ordered GaTe0.25S0.75, two-dimensional crystal by CHGNet 0.3.0 (machine-learned potential) -> mixing energy relative to isostructural GaS and GaTe sheets 16.26 meV atom⁻¹